Simulation summary

With r2SCAN+rVV10 shifted to the HSE06 gap, we obtain for C13H9CoNO5 (C2/c) a real part of the refractive index for E ∥ c at 589 nm of 1.73, a b-axis refractive index at 589 nm of 1.76 and a refractive index at 589 nm normal to the bc plane of 1.86.
Calculations on S3 Tl2 U1 (P2<sub>1</sub>/m, no. 11) with r2SCAN+rVV10 shifted to the HSE06 gap yield a principal refractive index at 589 nm (22° from a) of 2.68, an index of refraction at 589 nm for light polarized 26° from the c-axis of 2.80 and a b-axis refractive index at 589 nm of 3.01.
Calculations on O10 P2 Ra2 U1 (C2/m, no. 12) with r2SCAN shifted to the HSE06 gap yield a b-axis refractive index at 589 nm of 1.71, a refractive index at 589 nm nearly normal to the bc plane of 1.72 and an index of refraction at 589 nm for light polarized 8° from the c-axis of 1.78.
With r2SCAN+rVV10 shifted to the HSE06 gap, we obtain for Cs1 S2 Sm1 (R-3m, no. 166) an ordinary refractive index at 589 nm of 2.31 and a real part of the refractive index for E ∥ c at 589 nm of 2.22.
Calculations on C<sub>18</sub>H<sub>36</sub>I<sub>20</sub>N<sub>4</sub> (P-1, no. 2) with r2SCAN+rVV10 shifted to the HSE06 gap yield an index of refraction at 589 nm for light polarized 40° from the c-axis of 2.70, a refractive index at 589 nm in a direction 44° from the b axis of 2.71 and a principal refractive index at 589 nm (11° from a) of 3.88.
With r2SCAN+U shifted to the HSE06 gap, we obtain for Ca<sub>2</sub>V(HPO<sub>4</sub>)<sub>2</sub>(PO<sub>4</sub>)·H<sub>2</sub>O (C2/c, no. 15) a real part of the refractive index for E ∥ a at 589 nm of 1.64, a b-axis refractive index at 589 nm of 1.68 and a n(589 nm, E ⊥ ab) of 1.68.
With r2SCAN shifted to the HSE06 gap, we obtain for Li4 N6 Sn2 Sr3 (C2/m, no. 12) an index of refraction at 589 nm for light polarized 46° from the c-axis of 2.35, a principal refractive index at 589 nm (42° from a) of 2.47 and a b-axis refractive index at 589 nm of 2.50.
With r2SCAN shifted to the HSE06 gap, we obtain for Ba2 Ca1 O6 U1 (C2/m, no. 12) a b-axis refractive index at 589 nm of 1.98, a refractive index at 589 nm nearly normal to the bc plane of 1.98 and an index of refraction at 589 nm for light polarized 8° from the c-axis of 2.00.